DFT results

Ag2TeI4 (I4/m), (100) facet, slab thickness = 12.0 Å by HLE17 => electron affinity 6.48 eV
PdAg2ScIn2 (I4/mmm) by MACE-MPA-0 (machine-learned potential) (remark: doubtful: it relaxed to a cell whose proportions differ from the given one's by over 8%) => transverse speed of sound in a polycrystal 1.491 km/s, elastic Debye temperature 185.3 K
PdNi3Co4Fe2 (P1) by PBEsol => net moment 1.39 μB/atom
FePt2Ni9 (P4/mmm) by r2SCAN+rVV10 => density of states within about 0.4 eV of the Fermi level 0.914 states/eV per atom, spin polarisation near the Fermi level -66.17 %, largest spin moment on one atom 3.195 μB